Task: estimate the transition-state theory on r2SCAN+rVV10 result for isopropanol adsorbed on bare TiN(100) (1.16 nm² cell, gas at 10 Pa) (remark: not checked against measurements; its electronic state is in doubt).
Answer: log10 θeq of the intact molecule at 250 °C, neglecting reactions -4.2

Task: estimate the transition-state theory on ωB97M-V//r2SCAN+rVV10 result for trimethylaluminium adsorbed on a-Si3N4 with 4.3 NH2/nm² and 4.3 NH/nm² (cell footprint 1.16 nm², gas pressure set to 10 Pa) (remark: not checked against measurements; one patch of a glass that a learned potential made; the slab has a lower form).
Answer: log10 θeq of the intact molecule at 250 °C, neglecting reactions -0.2

Task: estimate the transition-state theory on rev-vdW-DF2//r2SCAN+rVV10 result for MoO2Cl2 adsorbed on a full inhibitor layer of acetylacetone (enol) (bound by Hacac → C5H7O2* + ½ H2; 2.7 per nm²), less one molecule per cell, on bare Cu(111) (1.48 nm² cell, gas at 10 Pa) (remark: not checked against measurements; with estimated vibrations).
Answer: log10 θeq of the intact molecule at 400 °C, neglecting reactions -3.7

Task: estimate the transition-state theory on ωB97M-V//r2SCAN+rVV10 result for trimethylgallium adsorbed on a full inhibitor layer of aniline (bound by aniline + OH* → C6H6N* + H2O; 4.5 per nm²), less one molecule per cell, on a-Al2O3 with a surface OH coverage of 7.2 per nm² (cell footprint 1.11 nm², gas pressure set to 10 Pa) (remark: not checked against measurements; one patch of a glass that a learned potential made; the slab has a lower form; with estimated vibrations).
Answer: log10 θeq of the intact molecule at 250 °C, neglecting reactions -3.0

Q: What does transition-state theory on rev-vdW-DF2//r2SCAN+rVV10 give for H2 adsorbed on a full inhibitor layer of bis(dimethylamino)dimethylsilane (bound by SiMe2(NMe2)2 + H* → SiC4H12N* + C2H7N; 2.1 per nm²) on a-SiO2 with a surface OH coverage of 4.1 per nm² (cell footprint 1.45 nm², gas pressure set to 10 Pa) (remark: r2SCAN+rVV10 missed its lab check on layers' densities and losses; one patch of a glass that a learned potential made; the slab has a lower form)?
A: The log10 θeq of the intact molecule at 250 °C, neglecting reactions is -8.5.

Task: estimate the transition-state theory on r2SCAN+rVV10 result for triethylaluminium adsorbed on clean ruthenium (0001) surface (cell footprint 1.01 nm², gas pressure set to 10 Pa).
Answer: log10 θeq of the intact molecule at 250 °C, neglecting reactions 0.0

Q: What does transition-state theory on optB88-vdW//r2SCAN+rVV10 give for W(CO)6 adsorbed on clean tungsten (110) surface (cell footprint 1.13 nm², gas pressure set to 10 Pa) (remark: not checked against measurements; the adsorbed molecule has a nearly broken bond)?
A: The log10 θeq of the intact molecule at 250 °C, neglecting reactions is 0.0.

Q: What does transition-state theory on optB88-vdW//r2SCAN+rVV10 give for HfCl4 adsorbed on a full inhibitor layer of bis(dimethylamino)dimethylsilane (bound by SiMe2(NMe2)2 + H* → SiC4H12N* + C2H7N; 1.4 per nm²) on Cu2O(100) with bridging OH at an areal density of 5.6/nm², standing in for copper's native oxide (cell footprint 1.43 nm², gas pressure set to 10 Pa) (remark: not checked against measurements; with estimated vibrations)?
A: The log10 θeq of the intact molecule at 250 °C, neglecting reactions is -0.1.

Q: What does transition-state theory on HSE06-D3(BJ)//r2SCAN+rVV10 give for Mo(CO)6 adsorbed on hydroxylated monoclinic ZrO2(-111) facet bearing 4.5 bridging OH groups per square nanometer (cell footprint 1.33 nm², gas pressure set to 10 Pa) (remark: not checked against measurements)?
A: The log10 θeq of the intact molecule at 250 °C, neglecting reactions is -6.0.

Task: estimate the transition-state theory on optB88-vdW//r2SCAN+rVV10 result for tricarbonyl(cycloheptatriene)molybdenum adsorbed on a full inhibitor layer of aniline (bound by aniline → C6H6N* + ½ H2; 2.6 per nm²) on clean molybdenum (110) surface (cell footprint 1.54 nm², gas pressure set to 10 Pa) (remark: not checked against measurements; its electronic state is in doubt; with estimated vibrations).
Answer: log10 θeq of the intact molecule at 250 °C, neglecting reactions -7.0

Task: estimate the transition-state theory on ωB97M-V//r2SCAN+rVV10 result for (cyclopentadienyl)tris(dimethylamido)hafnium adsorbed on a full inhibitor layer of hexanethiol (bound by HexSH + OH* → C6H13S* + H2O; 4.2 per nm²) on amorphous HfO2 with 6.7 OH per nm² (1.19 nm² cell, gas at 10 Pa) (remark: not checked against measurements; one patch of a glass that a learned potential made; with estimated vibrations).
Answer: log10 θeq of the intact molecule at 250 °C, neglecting reactions -8.3

Q: What does transition-state theory on optB88-vdW//r2SCAN+rVV10 give for tetrakis(dimethylamido)hafnium adsorbed on a full inhibitor layer of butanethiol (bound by BuSH + OH* → C4H9S* + H2O; 3.1 per nm²), less one molecule per cell, on a-Ta2O5 with a surface OH coverage of 4.7 per nm² (cell footprint 1.27 nm², gas pressure set to 10 Pa) (remark: not checked against measurements; one patch of a glass that a learned potential made; the slab has a lower form; with estimated vibrations)?
A: The log10 θeq of the intact molecule at 250 °C, neglecting reactions is -5.1.

Q: What does transition-state theory on optB88-vdW//r2SCAN+rVV10 give for methylsilane adsorbed on p(2×2) asymmetric-dimer structure of clean Si(100) (cell footprint 1.18 nm², gas pressure set to 10 Pa) (remark: not checked against measurements)?
A: The log10 θeq of the intact molecule at 250 °C, neglecting reactions is -6.1.

Q: What does transition-state theory on rev-vdW-DF2//r2SCAN+rVV10 give for tetrakis(dimethylamido)hafnium adsorbed on a full inhibitor layer of acetic acid (bound by AcOH + OH* → C2H3O2* + H2O; 4.1 per nm²), less one molecule per cell, on native oxide of molybdenum, modeled as amorphous MoO3 with 4.1 OH per nm² (cell footprint 1.46 nm², gas pressure set to 10 Pa) (remark: not checked against measurements; a structure isn't fully relaxed; its electronic state is in doubt; one patch of a glass that a learned potential made; the reference layer relaxed to a lower form; with estimated vibrations)?
A: The log10 θeq of the intact molecule at 250 °C, neglecting reactions is -4.8.

Q: What does transition-state theory on optB88-vdW//r2SCAN+rVV10 give for tricarbonyl(trimethylenemethane)ruthenium adsorbed on a full inhibitor layer of ethanol (bound by EtOH → C2H5O* + ½ H2; 4.2 per nm²) on bare Pt(111) (1.67 nm² cell, gas at 10 Pa) (remark: not checked against measurements; the reference layer relaxed to a lower form; with estimated vibrations)?
A: The log10 θeq of the intact molecule at 250 °C, neglecting reactions is -8.9.

Task: estimate the transition-state theory on HSE06-D3(BJ)//r2SCAN+rVV10 result for H2 adsorbed on amorphous TiO2 with 4.1 OH per nm², carrying the product of O-H* + MoO2Cl2 → O-MoO2Cl* + HCl (1.46 nm² cell, gas at 10 Pa) (remark: not checked against measurements; one patch of a glass that a learned potential made; the precursor's own reaction is doubtful).
Answer: log10 θeq of the intact molecule at 250 °C, neglecting reactions -6.9